Dissolved Si in W in Im-3m was studied in PBEsol on r2SCAN geometries (remark: the same calculation in r2SCAN missed its lab check on differences between solutes), where its equilibrium activation energy of diffusion by vacancies, from its most stable site equals 4.98 eV. a single Br-for-Al substitution 2.1 Å under the mixed Al–Ni termination of NiAl(110) was studied in rev-vdW-DF2 (remark: this method missed its lab check on pure metals), where its substitution energy (Br taken from gaseous HBr minus ½ H2, Al returned to solid Al) equals 4.05 eV and its segregation energy (from the like site 4.2 Å deep, negative if this site is favored) equals -0.11 eV. Within rev-vdW-DF2, the Rh adatom on I-precovered Rh(111) (4.0 I/nm²) (1.01 nm² cell) is found to have a net Bader charge on the adsorbate of -0.03 e, a work function change on adsorption of -0.04 eV and a highest harmonic wavenumber of the adsorbate of 164 cm-1. SiO2/Si(111) interface with a nearby oxygen vacancy (1.0 Å into the amorphous SiO2 from interface 2, at a site bonded to 2 Si) was studied in DFT-HSE06 (remark: one site in one model; one charge is only metastable; not converged with the cell's size; this method missed its lab check), where its transition level above valence band of amorphous SiO2 (+2/0) equals 2.53 eV and its transition level below conduction band of amorphous SiO2 (+2/0) equals 4.94 eV. an isolated pair of neutral Si and Ag atoms (lowest electronic state found, relative to the separate atoms) was studied in scalar-relativistic Hartree-Fock (remark: not checked against measurements), where its interaction energy (0.5 Å apart) equals 1230.9 eV, its interaction energy (0.6 Å apart) equals 706.8 eV, its interaction energy (0.7 Å apart) equals 433.5 eV, its interaction energy (0.8 Å apart) equals 275.4 eV, its interaction energy (0.9 Å apart) equals 169.7 eV and its interaction energy (1 Å apart) equals 103.8 eV. Within transition-state theory on HSE06-D3(BJ)//r2SCAN+rVV10, the reaction O-Sn(NMe2)3* + NH3 → O-Sn(NH2)(NMe2)2* + HNMe2 (co-reactant's ligand exchange; following O-H* + Sn(NMe2)4 → O-Sn(NMe2)3* + HNMe2; the grafted Sn is bonded to one O of the surface) on α-cristobalite SiO2(101) terminated by 4.9 non-geminal single silanol groups per nm² (1.63 nm² cell) (remark: r2SCAN+rVV10 missed its lab check on barriers; the products lie above the transition state) is found to have a log10 of the rate of crossing the barrier in s⁻¹ (from the gas at 1 Torr, per free site, 100 °C) of 3.7, a log10 of the rate of crossing the barrier in s⁻¹ (from the gas at 1 Torr, per free site, 200 °C) of 3.1, a log10 of the rate of crossing the barrier in s⁻¹ (from the gas at 1 Torr, per free site, 300 °C) of 2.8, a log10 of the rate of crossing the barrier in s⁻¹ (from the gas at 1 Torr, per free site, 400 °C) of 2.5, a log10 of the rate constant of crossing the barrier in s⁻¹ (from the adsorbed state, 100 °C) of 5.4 and a log10 of the rate constant of crossing the barrier in s⁻¹ (from the adsorbed state, 200 °C) of 6.7. Co on the Al site in Ti2AlN in P63/mmc was studied in DFT-r2SCAN (remark: not checked against measurements), where its solution energy (against bulk Co and bulk Al) equals 1.24 eV. nickel cluster (n = 3) on a monolayer MoSe2 support (unreacted with the surface) was studied in DFT-PBEsol (remark: the same calculation in r2SCAN+rVV10 missed its lab check; rests on an intact structure that is metastable against reacting with the surface), where its energy of the heaped or upright form less the flat-lying form equals 0.89 eV. Within LAK on r2SCAN geometries, a Zn atom (bonded to 5 O; 3.13 Å from the defect) at interstitial H (charge -1; as H on metal; nearest metals Zn at 1.8 Å, Zn at 2.0 Å, Ga at 2.0 Å, Ga at 2.8 Å and Zn at 3.1 Å) in a-InGaZnO4 model prepared by cooling at 3 K/ps (remark: such values missed their lab check; a learned potential made the glass; usually not the lowest form at this charge) is found to have a quadrupole coupling C_Q of ⁶⁷Zn of -26.4 MHz. C4H3O4⁻ in aqueous solution (singlet, protonated at carboxyl O; ligand, in any protonation state: maleate) was studied in ωB97M-V/SMD//B3LYP-D4 with no outer waters, where its intrinsic atomic orbital charge on the most negative donor atom equals -0.76 e and its intrinsic atomic orbital charge on the most positive H equals 0.428 e. Within PBE0-D3(BJ)//ωB97X-D3(BJ), the gas-phase dissociation Si(iPr)F3 → SiF3 + iPr (remark: not checked against measurements) is found to have a bond dissociation energy at 0 K of 3.81 eV. A surface Ir atom (bonded to 9 Ir, and to I of the adsorbate; 1.2 Å below the adsorbate-free surface's top heavy atom) beside intact adsorbed HI on Ir(111)-(2×2) with 0.25 ML of O in fcc sites (coverage 0.98 per nm²) was studied in PBEsol ΔSCF on r2SCAN+rVV10 geometries (remark: its lab check passed, but had no case like this; at best metastable, as a reacted form is lower), where its core-level Ir 4f7/2 binding energy (from the Fermi level, calibrated to one measured line) equals 60.40 eV and its core-level Ir 4f7/2 binding-energy shift (relative to the substrate's own line) equals -0.41 eV. The band of the Si-C stretch of CH3 bonded to Si (mixed with the wag of SiH2 bonded to C and Ge; one mode per cell) at the reacting site after the step SiH3CH3(g) → SiH2CH3* + H* (at two bonded surface atoms (bare Ge and bare Ge)) on otherwise H-terminated Ge(110) (1.4 nm² cell) was studied in rev-vdW-DF2 (remark: not checked against measurements; the product may have lower forms), where its infrared intensity (per cell, field normal to the surface) equals 23 km/mol. the reaction Ni(dmap)* → Ni(CH3N(CH2)CH2CH(CH3)O)* + H* on Ni-terminated δ-Ni2Si(100) (axes b < a < c) (dmap: 1-dimethylamino-2-propoxide) was studied in rev-vdW-DF2 (remark: this method puts whole depositions too far uphill), where its reaction energy (each species adsorbed separately) equals 0.55 eV. Within RPBE//rev-vdW-DF2, the reaction Cu(hfac)2* → Cu(CF3C(O)CC(CF3)O)(hfac)* + H* on Al-terminated θ-CuAl2(001) precovered with 15.9 Al per nm² (1.83 nm² cell, hfac: hexafluoroacetylacetonate) (remark: only an estimate, as no saddle converged; it binds differently on the clean surface) is found to have an energy of the transition state less that on the clean surface, both relative to the gas of 1.00 eV. The etch step *AlH + *H → AlH2(g) (the Al is an adatom, and takes H from the terrace) on Al(111) with 8.2 H/nm² on the terrace (1.10 nm² cell) was studied in RPBE//r2SCAN+rVV10 (remark: not checked against measurements; the open-shell product is less sure), where its overall barrier (largest rise from any state to a later one, desorption included) equals 1.44 eV. A Si atom (in C3H9Si; bonded to 3 C, and to Si of the surface) of reacted SiMe3F (split into C3H9Si (on Si) and F (on Si)) on adsorbate-free Si(100) with buckled Si-Si dimers in a p(2×2) arrangement (coverage 0.85 per nm²) was studied in r2SCAN on r2SCAN+rVV10 geometries (remark: other products may be lower), where its Bader charge of Si (ground state) equals 2.40 e, its Bader charge of Si (with the core hole, counting its charge) equals 1.00 e and its adsorbate's gain of Bader electrons with the core hole (which overstates the charge transfer) equals 1.08. Within DFT-PBEsol, ZB Al0.67Sc0.33N containing hafnium dopants on 6.25% of cation sites and compensating cation vacancies at a site fraction of 2.08% (stress-free, one quasi-random Al28Sc16Hf3N48 cell) (remark: not checked against measurements) is found to have a lattice constant a of 4.575 Å. Within transition-state theory on rev-vdW-DF2//r2SCAN+rVV10, the reaction O-H* + MoF6 → O-MoF5* + HF on native copper oxide modeled as Cu2O(100) with 5.6 bridging OH nm⁻² (1.43 nm² cell, gas at 10 Pa) (remark: this method missed its lab check on sticking probabilities; a spin crossing wasn't calculated; a structure isn't fully relaxed; an electron probably moves on adsorption; the adsorbed molecule is an ion) is found to have a Arrhenius activation energy of the reaction from the adsorbed state (250 °C) of 0.58 eV and a log10 of the rate constant of the reaction from the adsorbed state in s⁻¹ (250 °C) of 6.1. Within r2SCAN+rVV10//rev-vdW-DF2, AlH2(Me-amd) on RhAl(110) terminated by both Al and Rh (Me-amd: N,N'-dimethylacetamidinate) (remark: the same calculation in rev-vdW-DF2 missed its lab check on binding energies) is found to have a harmonic free energy of adsorption at 10 Pa (200 °C) of -2.56 eV, a harmonic free energy of adsorption at 10 Pa (300 °C) of -2.29 eV and a harmonic free energy of adsorption at 10 Pa (400 °C) of -2.02 eV. Ti(CH3)(NH2)Cl3* → Ti(CH3)(NH)Cl3* + H* on N/Ti-terminated TiN(100) was studied in RPBE//rev-vdW-DF2, where its activation barrier from the adsorbed reactant equals 1.42 eV. Within PBEsol ΔSCF on r2SCAN+rVV10 geometries, a surface Cu atom (bonded to H and 9 Cu; level with the adsorbate-free surface's top heavy atom; one of 3 alike) beside reacted SiH3Cl (split into ClH2Si (on Cu) and H (on Cu)) on pristine copper (111) substrate (coverage 1.14 per nm²) (remark: its lab check passed, but had no case like this; other products may be lower) is found to have a core-level Cu 2p3/2 binding energy (from the Fermi level, calibrated to one measured line) of 932.76 eV and a core-level Cu 2p3/2 binding-energy shift (relative to the substrate's own line) of -0.05 eV. Within RPBE + harmonic transition-state theory on rescaled rev-vdW-DF2 geometries and vibrations, outward diffusion of F at the stepped Mo(321) surface (1.8 F atoms/nm², from its most stable site 2.15 to 4.3 Å deep to that up to 2.15 Å deep) (remark: not checked against measurements) is found to have a log10 of the rate constant in s⁻¹ (200 °C) of 11.0, a log10 of the rate constant in s⁻¹ (300 °C) of 11.4 and a log10 of the rate constant in s⁻¹ (400 °C) of 11.6. Within ωB97M-V//ωB97X-D3(BJ), the gas-phase dissociation GaMe2(NHtBu)⁺ → GaMe2 + NHtBu⁺ (rearranged) (remark: not checked against measurements) is found to have a dissociation energy at 0 K of 0.94 eV.